Calculated properties

LiNaSe (No. 67) | MACE-MPA-0 (machine-learned potential) | ΔE<sub>f</sub> -1.0 eV per atom
Hf<sub>2</sub>Se<sub>6</sub>Zr (No. 162) | r²SCAN+D3(BJ) | ΔE<sub>f</sub> -1.6 eV per atom
Mg4Pt2GaPb (P-6m2) | MACE-MPA-0 (machine-learned potential) | ΔE<sub>f</sub> -0.5 eV per atom
As<sub>3</sub>GaPSb<sub>3</sub> (No. 8) | LDA (remark: doubtful: it includes the strain energy of another functional's geometry) | ΔE<sub>f</sub> 0.1 eV per atom
Ba<sub>3</sub>Pb<sub>2</sub>Sn<sub>2</sub>Zn<sub>2</sub> (No. 8) | MACE-MPA-0 (machine-learned potential) | ΔE<sub>f</sub> -0.5 eV per atom
Au4Ag4Pb (I4/mmm) | HSE06 | ΔE<sub>f</sub> 0.0 eV per atom
S<sub>8</sub>TaW<sub>3</sub> (No. 187) | vdW-DF-C09 (remark: doubtful: it includes the strain energy of another functional's geometry) | ΔE<sub>f</sub> -1.1 eV per atom
HfPtVS6 (P312) | vdW-DF-C09 | ΔE<sub>f</sub> -1.1 eV per atom
CaPdCuGa2 (I-4m2) | HSE06 (remark: doubtful: it includes the strain energy of another functional's geometry) | ΔE<sub>f</sub> -0.5 eV per atom
CdHgP<sub>4</sub>Si<sub>2</sub> (No. 82) | SOGGA11 (remark: doubtful: it includes the strain energy of another functional's geometry) | ΔE<sub>f</sub> -0.1 eV per atom
trilithium niobate (No. 121) | MS1 | ΔE<sub>f</sub> -2.5 eV per atom
Hf<sub>3</sub>Se<sub>8</sub>Ti (No. 166) | LDA | ΔE<sub>f</sub> -1.3 eV per atom
KS (P63/mmc), started as wurtzite | PET-OMAD-S (machine-learned potential) | ΔE<sub>f</sub> -0.2 eV per atom [experimental value: K2S2 (P-62m): formation enthalpy = -432.2 kJ/mol (298 K)]
As<sub>2</sub>CrS<sub>4</sub> (No. 2) | HSE06 (remark: doubtful: it includes the strain energy of another functional's geometry) | ΔE<sub>f</sub> -0.2 eV per atom
GeNbO<sub>4</sub> (No. 65) | HSE06 (remark: doubtful: it includes the strain energy of another functional's geometry) | ΔE<sub>f</sub> -2.2 eV per atom
Si<sub>6</sub>V<sub>2</sub>W (No. 21) | rMS-RPBEl (remark: doubtful: it includes the strain energy of another functional's geometry) | ΔE<sub>f</sub> -0.4 eV per atom
lithium rubidium molybdate (No. 159) | HSE06 | ΔE<sub>f</sub> -2.2 eV per atom
HfMn<sub>3</sub>Ta<sub>2</sub> (No. 139), ordered, space group I4/mmm, 67% unlike pairs | r²SCAN (remark: doubtful: it includes the strain energy of another functional's geometry) | ΔE<sub>f</sub> -0.1 eV per atom
CrHf<sub>2</sub> (No. 12) | r²SCAN | ΔE<sub>f</sub> 0.2 eV per atom
Cd<sub>5</sub>S<sub>2</sub>Te<sub>4</sub>Zn (No. 156) | PBEsol | ΔE<sub>f</sub> -0.4 eV per atom
AlFeIrNi (No. 47) | MS-B86bl | ΔE<sub>f</sub> -0.4 eV per atom
Hg<sub>3</sub>SeTe<sub>2</sub> (No. 9) | r²SCAN | ΔE<sub>f</sub> -0.2 eV per atom
As<sub>2</sub>SbSn (No. 160) | r²SCAN+rVV10 | ΔE<sub>f</sub> 0.1 eV per atom
Hf3In (P63/mmc) | MACE-MPA-0 (machine-learned potential) | ΔE<sub>f</sub> -0.1 eV per atom
PbSnTe<sub>2</sub> (No. 2), P-1 ordering | PBEsol | ΔE<sub>f</sub> -0.3 eV per atom
B<sub>2</sub>Ni<sub>3</sub> (No. 74) | PET-OMat-S (machine-learned potential) | ΔE<sub>f</sub> 0.0 eV per atom
ScV2B6 (P6/mmm) | r²SCAN | ΔE<sub>f</sub> -0.8 eV per atom
Co<sub>2</sub>CuIn<sub>2</sub> (No. 139) | PBEsol | ΔE<sub>f</sub> 0.1 eV per atom
Ag2ScAsSe4 (Imma) | N12 | ΔE<sub>f</sub> -0.5 eV per atom
Ag<sub>2</sub>O<sub>2</sub>Sr (No. 164) | MACE-MPA-0 (machine-learned potential) | ΔE<sub>f</sub> -1.2 eV per atom
BiLaO<sub>6</sub>Sn<sub>2</sub> (No. 148) | r²SCAN | ΔE<sub>f</sub> -1.7 eV per atom
CaIn<sub>2</sub>Ir (No. 63) | LDA (remark: doubtful: it includes the strain energy of another functional's geometry) | ΔE<sub>f</sub> -0.5 eV per atom